DFT results

crystal  symmetry  system  method  cell parameter a [Å]  cell parameter along the b axis [Å]  c-axis lattice parameter [Å]  average nearest-neighbor distance at the 3-coordinate dopant site [Å]  relative change in mean atomic volume [%]
scandium iron carbide Sc3FeC3  #63  Pt replacing Fe, 1 in 4  r²SCAN  8.254  9.600  4.676  2.022  1.737